Calculated properties

* Cs2I6Po (space group Fm-3m), (111)-oriented surface, 6.8 Å film: DFT (r2SCAN) electron affinity 3.92 eV
* ordered MoS0.5Se0.5Te (space group Cm), two-dimensional structure, 3 layers: rVV10 (remark: doubtful) electron affinity 4.47 eV
* ordered HfS1.5Se0.5 (space group Pm), two-dimensional structure, 1 layer: MGGAC (remark: doubtful) electron affinity 5.17 eV
* ordered Ga0.8Al0.2P0.2Sb0.8 (space group Imm2), (100)-oriented surface, 8.5 Å film: DFT (r2SCAN) electron affinity 4.22 eV
* rock-salt PbTe (space group Fm-3m), (110) surface, 13.7 Å film: DFT (r2SCAN) electron affinity 3.82 eV [expt.: PbTe (Fm-3m): electron affinity 4.7 eV]
* CaSe3Sn2 (space group C2/m), (010)-oriented surface, 12.7 Å film: HISS electron affinity 4.24 eV
* NiSeSi, slab model of the (100) surface, about 8 Å thick: MGGAC electron affinity 4.82 eV
* AlBInP3 (space group P3m1), (11-20)-oriented surface, 3.7 Å film: rMS-RPBEl electron affinity 3.81 eV